Simulation summary

HSE06 hybrid DFT gives P on Si's site next to Ti on Si's site in 4H-SiC in P63mc (4H polytype, charge 0, spin 1/2, on the quasi-cubic site of Si and the quasi-cubic site of Si, about C1 symmetry, nucleus: Si with 4 C at 1.84 to 1.89 Å, 3.09 Å from the atom with the most spin) a net spin on the atom (in its Voronoi cell) of 0.009 electrons, a net s spin on the atom (in its PAW sphere) of 0.003 electrons and a net p spin on the atom (in its PAW sphere) of 0.005 electrons.

r²SCAN on HSE06 geometries predicts that Mo on C's site in C in Fd-3m (charge 0, spin 1, about Td symmetry, nucleus: C with 4 C at 1.52 to 1.54 Å, 5.07 Å from the atom with the most spin, mean of 12 alike) has a net spin on the atom (in its Voronoi cell) of 0.001 electrons.

DD-PBE0 on HSE06 geometries predicts that the lanthanum-lanthanum pair (LaAl–LaAl) in α-aluminum(III) oxide (charge -1, spin 1/2, about C1 symmetry, nucleus: La with 10 O at 2.18 to 3.04 Å, part of the defect and with the most spin) has a net spin on the atom (in its Voronoi cell) of 0.301 electrons.

HSE06 hybrid DFT gives the strontium-aluminum pair (SrLa–AlLa) in A-lanthanum sesquioxide (charge 0, spin 1/2, about C1 symmetry, nucleus: La with 7 O at 2.33 to 2.70 Å, 2.63 Å from the atom with the most spin) (remark: a lower, rearranged state exists) a net spin on the atom (in its Voronoi cell) of 0.013 electrons, a net s spin on the atom (in its PAW sphere) of 0.001 electrons, a net p spin on the atom (in its PAW sphere) of 0.010 electrons, a net d spin on the atom (in its PAW sphere) of -0.002 electrons and a net f spin on the atom (in its PAW sphere) of 0.003 electrons.

DD-PBE0 on HSE06 geometries gives the tellurium-tellurium pair (TeSi–TeSi) in diamond cubic elemental silicon (charge +1, spin 1/2, about C3v symmetry, nucleus: Si with 4 Si at 2.35 to 2.36 Å, 5.73 Å from the atom with the most spin, mean of 6 alike) (remark: probably depends on the cell's size) a net spin on the atom (in its Voronoi cell) of 0.006 electrons.

PBEsol on HSE06 geometries gives the oxygen-silicon pair (O$_{\mathrm{i}}$–Si$_{\mathrm{Hf}}$) in HfO$_2$ (hafnium(IV) oxide) in Pca2$_1$ (charge +1, spin 1/2, about C1 symmetry, nucleus: Hf with 8 O at 2.03 to 2.87 Å, 2.87 Å from the atom with the most spin) (remark: the electron may be partly the host's own) a net spin on the atom (in its Voronoi cell) of 0.000 electrons.

PBEsol on HSE06 geometries predicts that a substitutional cobalt impurity (CoGe) in diamond-cubic germanium in Fd$\bar{3}$m (at the measured lattice, charge 0, spin 1/2, about C3v symmetry, nucleus: Ge with 4 Ge at 2.44 to 2.46 Å, 3.99 Å from the atom with the most spin, mean of 3 alike) (remark: another electronic state than HSE06's; may be spin-contaminated) has a net spin on the atom (in its Voronoi cell) of 0.010 electrons.

DD-PBE0 on HSE06 geometries predicts that the titanium-nitrogen pair (TiHf–NO) in HfZrO$_4$ (hafnium zirconate) in Pc (polar orthorhombic phase, Hf and Zr in alternate (001) planes, charge 0, spin 1/2, on the O site with 2 Hf and 1 Zr at a mean 2.11 Å, about C1 symmetry, nucleus: Zr with 6 O at 2.02 to 2.27 Å and 1 N at 2.29 Å, 2.29 Å from the atom with the most spin) (remark: this charge is never the stable one) has a net spin on the atom (in its Voronoi cell) of -0.005 electrons.